DFT results

Task: estimate the r2SCAN+rVV10 result for Ba2Pd2Al (space group R-3m).
Answer: V/N 31.9 A^3/atom

Task: estimate the r²SCAN result for Ca3IrAg2 (space group Cmmm).
Answer: V/N 22.9 A^3/atom